First-principles data

At the r2SCAN level, Ru2PdPtO8 (space group Immm) (remark: without LO-TO splitting) shows a top zone-centre optical mode of 729 cm⁻¹.
At the LDA level, HfGeS (space group P4/nmm) (remark: doubtful) shows a mean density of states in a window of roughly ±0.4 eV centred on E_F of 0.122 states/eV per atom.
According to PET-OMAD-S (machine-learned potential), Ag₂CdSe₃SiTe (space group #8) (-1.5% (100) biaxial strain) (remark: without LO-TO splitting) has a top zone-centre optical mode of 401 cm⁻¹.
At the SevenNet-0 (machine-learned potential) level, AgAuBa₂Sb₂ (space group #7) (uniaxially strained by -0.5% along [100]) shows a strain energy of 0.077 meV/atom and a σ (uniaxial, tension positive) of -0.146 GPa.
At the r2SCAN+D3(BJ)-ATM level, LuO₈Y₃ (space group #8) (remark: doubtful: it includes the strain energy of another functional's geometry) shows an excess enthalpy over a mechanical mixture of C2/m YO₂ and C2/m LuO₂ of 2.858 meV/atom.
According to PET-OMat-S (machine-learned potential), ZrRuPdGa (space group I-4m2) has a lowest optical phonon frequency at Γ (imaginary shown as negative) of 127.5 cm⁻¹.
At the r2SCAN level, AsBi₂Ga₃ (space group #156) (cell parameters taken from Ga₃AsSb₂) shows an avg. NN distance r_NN of 2.542 Å and an average distance from the Bi site to its 4 nearest neighbors of 2.641 Å.
At the optPBE-vdW level, CrHf₆In₃Nb₂ (space group #65) shows a volume per atom of 20.6 Å^3/atom.